With HSE06-D3(BJ)//r²SCAN+rVV10, we obtain for the etch reaction 1/2 Sc2O3(s) + 3 CH3COOH(g) → Sc(CH3COO)3(g) + 1.5 H2O(g) of Sc2O3 (bulk) (Ia-3) (remark: only r2SCAN+rVV10 has a lab check's verdict) an overall ΔE per removed atom of 0.81 eV.
With RPBE//r²SCAN+rVV10, we obtain for the etch step (*O)2SiF2 + H2O(g) → (*O)SiF2(OH) + *OH (H2O breaking the Si-O back bond; once the site has reacted with 1 HF) on a-SiO2 with 4.1 F atoms/nm² (at the Si that starts bonded to F at 1.56, F at 1.57, O at 1.60 and O at 1.60 Å, whose 1.60 Å bond breaks, 1.45 nm² cell) (remark: r2SCAN+rVV10 missed its lab check on barriers; one patch of a glass that a learned potential made; one site of one small amorphous model; the surface is metastable, as it has a lower form) an activation energy E_a with respect to the adsorbed reactant state of 1.10 eV, an E(TS) − E(separated reactants) of 1.10 eV and an activation energy of the reverse reaction of 1.17 eV.
With rev-vdW-DF2, we obtain for solid Zr(hmds)2(NMe2)Cl (molecular crystal, space group P21/c, 8 formula units per primitive cell) (remark: this method missed its lab check on differences between like compounds; this functional's sublimation energies depend on the pseudopotentials) a static-lattice sublimation energy of 133.3 kJ mol⁻¹, an estimated sublimation enthalpy ΔH_sub at 298 K (static ΔE_sub − 2RT) of 128.3 kJ mol⁻¹, a negative of the intermolecular contribution to the lattice energy (−U_inter) of 138.6 kJ mol⁻¹ and a ΔE_relax (isolated molecule, crystal geometry → optimized geometry) of -5.3 kJ mol⁻¹.
With DFT-HSE06, we obtain for the C self-interstitial (C(i)) in cubic diamond (carbon) (net spin 1 μB at charge -1 and 0 μB at charge -2, in a metastable form at charge -2) (remark: one charge would lose its carrier to a band; such values missed their lab check) a lattice relaxation energy in charge state -1, starting from the relaxed structure of charge state -2 of 0.07 eV, a Huang–Rhys S of the final charge state -1 after a vertical transition at the geometry of charge state -2 of 0.91, an effective vibrational energy ħΩ of the charge -1 state along the -1/-2 configuration coordinate of 74 meV, a lattice relaxation energy in charge state -2, starting from the relaxed structure of charge state -1 of 0.13 eV, a Huang–Rhys S of the final charge state -2 after a vertical transition at the geometry of charge state -1 of 1.7 and an effective vibrational energy ħΩ of the charge -2 state along the -1/-2 configuration coordinate of 76 meV.
With PBEsol on HSE06 geometries, we obtain for the Mn–Si complex (Mn(Ga)–Si(Ga)) in wurtzite gallium(III) nitride (charge +1, spin 2, about Cs symmetry, nucleus: Ga with 4 N at 1.94 to 1.96 Å, 3.16 Å from the atom with the most spin, mean of 2 alike) a ⁶⁹Ga quadrupole coupling constant of 3.78 MHz and a spin-up minus spin-down electron count in the atom's Voronoi cell of 0.013 electrons.
Calculations on an O atom (bonded to 3 In and 1 Zn; 3.99 Å from the defect) at interstitial H (charge -1; as H on metal; nearest metals Zn at 1.8 Å, In at 2.0 Å, In at 2.1 Å, Zn at 2.9 Å and Zn at 2.9 Å) in a-InZnO (In:Zn = 1:2) with LAK on r²SCAN geometries (remark: such values missed their lab check; a learned potential made the glass; usually not the lowest form at this charge; includes a lasting rearrangement of the glass; the sign means little, as η is near 1) yield a ¹⁷O C_Q of -2.50 MHz.
With DFT-r2SCAN, we obtain for Pd in an interstitial position (Pd(i)) in zircon (ZrSiO4) (remark: this charge state isn't settled) a Bader charge of the Pd atom in charge state +2 of 0.81 e.
Calculations on the metal atom (of those within 4 Å) whose 1s level changes most at interstitial H (charge +1) in amorphous In-Ga oxide (In:Ga = 2:1) with DFT-r2SCAN (remark: such values missed their lab check; a learned potential made the glass; some sites include a lasting rearrangement of the glass) yield an average magnitude of ⁷¹Ga C_Q in GaO_6 environments (3 sites) of 24.1 MHz.
Calculations on substitutional C on the Sb site (C(Sb)) in ordered AlSb0.125As0.875 (F-43m) (an ordered alloy, with the pure elements as reservoirs) with DFT-HSE06 (remark: not checked against measurements) yield an E_form (E_F at midgap) of 0.92 eV, a stable charge state q at midgap E_F of -1 e and an energy of formation for net charge -1 with the electron chemical potential at the VBM of 1.75 eV.
With ωB97M-V//ωB97X-D3(BJ), we obtain for the gas-phase oxidative addition Cu(hfac) + CH3OH → CuH(CH3O)(hfac) (hfac: hexafluoroacetylacetonate) (remark: this method missed its lab check on transition metals' reaction enthalpies; a species has a lower, rearranged form) a H(products) − H(reactants) at 298 K of 126.9 kJ mol⁻¹, a Gibbs free energy change for the reaction at 100 °C and 1 bar of 189.5 kJ mol⁻¹, a Gibbs free energy change for the reaction at 200 °C and 1 bar of 206.9 kJ mol⁻¹, a Gibbs free energy change for the reaction at 300 °C and 1 bar of 224.1 kJ mol⁻¹ and a Gibbs free energy change for the reaction at 400 °C and 1 bar of 241.2 kJ mol⁻¹.
Calculations on the band of the symmetric Si-O stretch of O bonded to C and Si (mixed with the skeletal bend at Si bonded to C and three O; the higher in wavenumber of 2 such; one mode per cell) at the reacting site after the step O-H* + SiPh(OMe)3 → O-SiPh(OMe)2* + MeOH on hydroxylated α-Al2O3(0001), with 15.3 bridging OH per nm² (1.4 nm² cell) with DFT-PBEsol (remark: not checked against measurements; the product may have lower forms; rough, from few k-points) yield an in-plane IR intensity per cell (x + y) of 160 km/mol.
With PBEsol on r²SCAN geometries, we obtain for Os diffusion via vacancies in pentatitanium trisilicide (Ti5Si3) (P63/mcm) (on Ti's site, paired with a vacancy of Ti) (remark: not checked against measurements; activation energies built on it missed their lab check) a migration barrier E_m (∥ [001]) of 3.26 eV, an E_m (3D), upper bound of 3.86 eV and an energy of the highest solute–vacancy exchange transition state above the lowest-energy solute–vacancy pair of 3.26 eV.
Calculations on an O atom (bonded to 1 In and 2 Zn; 3.21 Å from the defect) at interstitial H (charge +1; as a hydroxyl; nearest metals Zn at 2.3 Å, Zn at 2.4 Å, In at 2.6 Å, In at 2.8 Å and In at 2.9 Å) in amorphous In-Zn oxide (In:Zn = 1:3) with HSE06 on r²SCAN geometries (remark: such values missed their lab check; a learned potential made the glass) yield a ¹⁷O C_Q of -2.04 MHz.
Calculations on tetragonal ZrO2:Se (P42/nmc), 3.12% anion-site substitution (stress-free, Zr32O62Se2 cell) with r²SCAN+rVV10 (remark: the tetragonal cell is distorted, and is tetragonal only on average) yield an average QTAIM atomic charge of Zr of 2.66 e, an average QTAIM atomic charge of O of -1.34 e and an average QTAIM atomic charge of Se of -1.00 e.
Calculations on the band of the N-H stretch of hydrogen-bonded NH bonded to two Si (2 modes per cell) at the reacting site before the step O-H* + HfCl4 → O-HfCl3* + HCl on β-Si3N4(0001) with 6.0 OH and 6.0 NH per nm² (1.5 nm² cell) with r²SCAN+rVV10 (remark: such values missed their lab check in r2SCAN+rVV10) yield a harmonic vibrational frequency (intensity-weighted average) of 3406 cm-1 and a harmonic frequency with H replaced by D of 2488 cm-1.
With RPBE//r²SCAN+rVV10, we obtain for the reaction Br(g) → Br(surface) on rhodium (111) surface, bare before adsorption, with 1.3 × 10¹⁴ Br atoms/cm² adsorbed (0.75 nm² cell) (remark: r2SCAN+rVV10 missed its lab check; its electronic state is in doubt; r2SCAN+rVV10's magnetism here may be an artefact) an integral reaction energy at this coverage, averaged from zero coverage of -2.70 eV.